DFT results

Crystal	Space group	Functional	net magnetization [μB per atom]
InSnTe	R-3m	DFT-r2SCAN	0.00
Cs4Ni2O5	C2/m	DFT-r2SCAN	0.00
WOF4	I4	DFT-r2SCAN	0.00
MnPdGa	P63/mmc	r²SCAN+rVV10	1.35
ScNi2Al	P63/mmc	DFT-r2SCAN	0.00
Y5Fe2O12	C2/m	PBE+U	0.00
La9Ni2Sb3As6	P-3m1	DFT-r2SCAN	0.00
beta-PbO	Pbcm	rev-vdW-DF2	0.00